Computed values

compound & space group & functional & result \\
\hline
Pt₃Bi₂S₂ & No. 199 & r2SCAN & formation energy per atom -0.4 eV/atom \\
Ti₂Fe₂Pt₂GaAl & No. 115 & r2SCAN & ω_p 2.93 eV; Fermi velocity v_F (rms) 3.78 ×10⁵ m/s; electrical resistivity times electron MFP 22.4 ×10⁻¹⁶ Ω m²; plasma frequency along the direction where it is lowest 2.89 eV; maximum plasma frequency 3.01 eV; ρλ product along the best axis 21.5 ×10⁻¹⁶ Ω m² \\
SrAgZnGa₂ & No. 119 & r2SCAN & imaginary part of the interband dielectric function at 3 eV 11; imaginary part of the interband dielectric function at 5 eV 5.1 \\
BaMgAg2Ga & Imm2 & r2SCAN & imaginary part of the interband dielectric function at 3 eV 8.1; imaginary part of the interband dielectric function at 5 eV 4.3 \\
Y₂GaGe₂ & No. 127 & r2SCAN & calculated E_g 0.0 eV \\
Tl2Ni(CN)4 & P21/c & r2SCAN & formation energy per atom 0.2 eV/atom \\
CoGa2 & Fddd & r2SCAN & interband ε_2 averaged over 800–2500 nm 29 \\
Ca6Pt5Ag & Cmmm & r2SCAN & ε′(633 nm) -14; imaginary part of the dielectric function at 633 nm 13 \\
NiAlP & No. 216 & r2SCAN & Ni 3d partial density of states at the Fermi level per eV per Ni atom 0.21; Al 3p partial density of states at the Fermi level per eV per Al atom 0.015; P 3p partial density of states at the Fermi level per eV per P atom 0.070 \\
Mg₂Ti₃O₈ & No. 12 & r2SCAN & bulk-to-shear modulus ratio 3.45; longitudinal speed of sound 7.58 km s⁻¹; speed of sound (transverse waves) 3.47 km s⁻¹; average sound velocity 3.91 km s⁻¹; T_Debye 525 K; amorphous limit of the lattice thermal conductivity 1.6 W/mK \\
SnSbF6 & Fm-3m & r2SCAN & Sn 5s PDOS per atom integrated over occupied states 1.2; occupied Sn 5s band center relative to the Fermi level -4.90 eV; Sn 5p PDOS per atom integrated over occupied states 0.7; occupied Sn 5p band center relative to the Fermi level -6.99 eV; Sb 5s PDOS per atom integrated over occupied states 1.8; occupied Sb 5s band center relative to the Fermi level -7.45 eV \\
ZrS₂ & No. 227 & r2SCAN & ⟨V_Bader⟩(Zr) 12.3 Å³; ⟨V_Bader⟩(S) 29.6 Å³ \\